First-principles data

Compound  Space group  Theory  Result
Ti2MoIr  P4/mmm, tetragonal  DFT (r2SCAN)  CIELAB lightness L* 82; CIELAB a* 1; colour coordinate b* 3; chroma (C*ab) 3
MgZr2Co2  P4/mbm, tetragonal  DFT (r2SCAN)  enthalpy of formation -0.14 eV atom⁻¹
Ba5InGa5  P-6m2, hexagonal  DFT (r2SCAN)  reflectance (λ = 450 nm) 48 %; reflectance (λ = 550 nm) 47 %; reflectance (λ = 633 nm) 52 %; reflectance (λ = 650 nm) 52 %
Cu2Fe3V(PO4)6  P1, triclinic  r²SCAN+U  cell volume per atom 11.9 Å³ per atom
CuAg2Zn3  C2/m, monoclinic  DFT (r2SCAN)  CIELAB lightness L* 88; CIELAB a* 2; colour coordinate b* 4; chroma (C*ab) 5
La2RuIr3  P63/mmc, hexagonal  DFT (r2SCAN)  CIELAB lightness L* 82; CIELAB a* 1; colour coordinate b* 2; chroma (C*ab) 2
BaRu4B4  P42/n, tetragonal  DFT (r2SCAN)  bulk modulus K 209 GPa
Fe2Pt8Cu  C2/m, monoclinic  DFT (r2SCAN)  Fe-projected spin moment magnitude from a calculation with spin-orbit coupling 3.43 μ_B; spin contribution to the total magnetic moment with SOC 8.77 μB per formula unit
HfTi2Zn3  P-3m1, trigonal  DFT (r2SCAN)  interband ε2 at 0.5 eV 50; interband ε2 at 0.75 eV 38; interband ε2 at 1 eV 30; interband ε2 at 1.25 eV 25; interband ε2 at 1.5 eV 31; interband ε2 at 2 eV 22
C6H5CuOS  P212121  r²SCAN+rVV10  me* 1.20 mₑ
K2CeNpN4  P2/m, monoclinic  DFT (r2SCAN)  E(VB) − E(VB−1) in the spin channel of the valence-band maximum 0.24 eV
Rh2Te3  R-3c  DFT (r2SCAN)  ρλ along the worst axis 45.1 ×10⁻¹⁶ Ω m²
Ca2Pt2InSn3  Cm, monoclinic  DFT (r2SCAN)  absorption cross section per unit volume of a small sphere in water from 400 to 700 nm 16 μm²/μm³; absorption cross section per unit volume of a small sphere in water from 700 to 1350 nm 6.7 μm²/μm³
SrAuBi  P63mc, hexagonal  r²SCAN+rVV10  density of states at the Fermi energy including spin-orbit interaction 0.03 per eV per atom
Mg4Ag3Au2  C2/m, monoclinic  DFT (r2SCAN)  enthalpy of formation -0.36 eV atom⁻¹
Cr3GaC2  P63/mmc  DFT (r2SCAN)  G-modulus 65.8 GPa; modulus of elasticity in tension 172 GPa; transverse contraction ratio 0.31; mass per unit volume 6.35 g/cm³; incompressibility K 149 GPa; elastic anisotropy (universal index) 1.4